Simulation summary

formula; case; method; a_iso(¹⁷O) [MHz]; ¹⁷O anisotropic hfi parameter (A∥ − a)/2 [MHz]; CQ(¹⁷O) [MHz]; Voronoi spin population of the atom [electrons]
monoclinic hafnium dioxide; Si_Hf-Sn_Hf, charge +1, spin 1/2, about C1 symmetry, nucleus: O with 1 O at 2.14 Å and 3 Hf at 2.14 to 2.18 Å, with the most spin; PBEsol on HSE06 geometries; -51.1; -80.2; -6.69; 0.506